Simulation summary

Compound, Case, Theory, Remark, Result
"hydroxylated α-cristobalite SiO₂(101) (single silanols, 4.9 OH/nm²)", "reaction O-Si(OEt)3* + NH2 → O-Si(OEt)2(OCHMe)* + NH3 (hydrogen abstraction by a radical; following O-H* + Si(OEt)4 → O-Si(OEt)3* + EtOH; the grafted Si is bonded to one O of the surface), calculated in a cell of 1.63 square nanometers", r2SCAN+rVV10, not checked against measurements; depends by tenths of an eV on whether the radical is hydrogen-bonded; depends on whether the radical takes a hydrogen bond, "activation barrier (from the adsorbed state) 0.17 eV; transition-state energy (relative to the separated reactants) 0.02 eV; reverse barrier (from the adsorbed products) 0.78 eV; overall barrier (largest rise from any state to a later one, desorption included) 0.27 eV"
"Ge(100)(2×1)-H, one H atop each dimer atom", "etch step (*Ge)2GeF2 + F(g) → (*Ge)GeF3 + *Ge• (F• breaking the Ge-Ge back bond; once the site has reacted with 1 HF), simulation cell with a 1.28 nm² cross-section parallel to the surface", HSE06-D3(BJ)//r2SCAN+rVV10, this method missed its lab check on barriers; a barrierless path may exist; its electronic state is in doubt; semilocal DFT tends to lower or remove radicals' barriers; the saddle covers only part of the step; the saddle may be that of another motion, activation barrier (from the start of the path) 0.25 eV; transition-state energy (relative to the separated reactants) -2.23 eV; reverse barrier 0.72 eV
Si(111) with a single hydrogen atom chemisorbed on each first-layer silicon atom, "etch step (*Si)2SiBr2 + HBr(g) → (*Si)SiBr3 + *SiH (HBr breaking the Si-Si back bond; once the site has reacted with 1 HBr), computational cell spanning 1.15 nm² in the surface plane", rev-vdW-DF2//r2SCAN+rVV10, r2SCAN+rVV10 missed its lab check on barriers; other bonds change too, activation barrier (from the adsorbed state) 1.73 eV; transition-state energy (relative to the separated reactants) 1.48 eV; reverse barrier 0.37 eV; overall barrier (largest rise from any state to a later one) 1.73 eV
β-Si3N4(0001) with 6.0 NH2 and 6.0 NH per nm², "reaction N-GaEt2* + N2H4 → N-GaEt(NHNH2)* + C2H6 (co-reactant's ligand exchange; following N-H* + GaEt3 → N-GaEt2* + C2H6; the grafted Ga is bonded to one N and one NH2 of the surface), 1.50 nm² cell", HSE06-D3(BJ)//r2SCAN+rVV10 with a CCSD(T) cluster correction, r2SCAN+rVV10 missed its lab check on barriers, activation barrier (from the adsorbed state) 1.92 eV; transition-state energy (relative to the separated reactants) 1.37 eV; reverse barrier (from an intermediate) 2.31 eV